Calculated properties

With DFT-LDA, we obtain for KAgPo [P4/nmm, tetragonal] (remark: without LO-TO splitting) a highest zone-center phonon of 132 cm-1.

With optB86b-vdW, we obtain for MgPd5P [P4/mmm] a volume of 15.1 Å³/atom.

Calculations on CoGa2Se4 [I-42m, tetragonal] with HISS yield a largest spin moment on one atom of 2.642 μB.

Calculations on Ni2SiO4 (dinickel orthosilicate) [Fd-3m, cubic] with vdW-DF yield a magnetic moment of 0.57 μB/atom.

With HSE06 hybrid DFT, we obtain for AuCd2Ga [R3m, rhombohedral] a formation energy of -0.03 eV/atom.

With DFT (PBEsol), we obtain for ScTaN2O [Ima2, orthorhombic] (remark: doubtful) a mean electronic relative permittivity of 10.87 and a long-wavelength refractive index (mean over directions) of 3.296.

With DFT (PBEsol), we obtain for ScAlN2 [Pmc21] (+1.5% uniaxial strain along [010], other dimensions held) a mean distance to the nearest neighbour of 1.950 Å and a shortest distance from Al to its first shell of neighbours of 1.884 Å.

With DD-r2SCANH, we obtain for ZnCdAl2I8 [P1, triclinic] a theoretical smallest direct gap of 4.199 eV.

Calculations on ScSbFe2O6 [R3, rhombohedral] with r2SCAN meta-GGA (remark: not the ground state) yield a density of 5.523 g/cm³, a mean distance to the nearest neighbour of 2.019 Å, a lattice constant a of 5.274 Å, a lattice constant c of 14.02 Å and a mean distance from the Fe site to its 6 nearest neighbours of 2.148 Å.

Calculations on Cd2Zn2S3Se [Cmm2, orthorhombic] with DFT-LDA yield an electron effective mass of 0.11 m_e.

Calculations on Y2Ge2O7 [P21/m] with r2SCAN meta-GGA yield a mean electronic relative permittivity of 3.368 and a long-wavelength refractive index (mean over directions) of 1.835. When Y2Ge2O7 (P41212) is measured, the refractive index is 1.84.

With r2SCAN+rVV10, we obtain for Ti3CuZn2 [P4/mmm, tetragonal] a volume of 14.8 Å³/atom.

With DFT (PBEsol), we obtain for Li2SrPbAs2 [P-3m1, trigonal] (remark: without LO-TO splitting) a highest zone-center phonon of 346 cm-1.

Calculations on In3Ga3AlSb7 [R3m] with r2SCAN meta-GGA (remark: doubtful: the gap is so narrow that the bands may be crossed or inverted) yield a theoretical smallest direct gap of 0.040 eV.

With CHGNet 0.3.0 (machine-learned potential), we obtain for Si3C [Imm2] (-3% biaxial strain in the (001) plane) a volume of 14.1 Å³/atom.

Calculations on AgHg2GaS4 [I-42m, tetragonal] with DFT-LDA yield an elastic constant C44 of 25.79 GPa, a Poisson's ratio (Hill average) of 0.379, a longitudinal speed of sound in a polycrystal of 3.848 km/s, a transverse speed of sound in a polycrystal of 1.701 km/s and an elastic Debye temperature of 202.3 K.